At the PBEsol level, the band of the wag of NH2 bonded to Ga (mixed with the torsion of NH3 bonded to Ga; the 2nd highest in wavenumber of 3 such; 3 modes per cell) on GaN(0001) surface with 75% of the surface Ga sites terminated by NH2 and 25% by NH3 (1.0 nm² per periodic cell) (remark: the slab has an unscreened polarization field) shows an intensity-weighted ⟨ν̃_harm⟩ of 652 1/cm.
According to r²SCAN+rVV10, the band of the bend of OH bonded to two Al (the 2nd highest in wavenumber of 3 such; 2 modes per cell) at the reacting site before the step O-H* + HfI4 → O-HfI3* + HI on hydroxylated α-Al2O3(0001), with 15.3 bridging OH per nm² (1.4 nm² cell) (remark: such values missed their lab check in r2SCAN+rVV10; less sure, as it couples to atoms that were held) has an intensity-weighted ⟨ν̃_harm⟩ of 806 1/cm and a harmonic frequency ω of the deuterated analog (D for H) of 635 1/cm.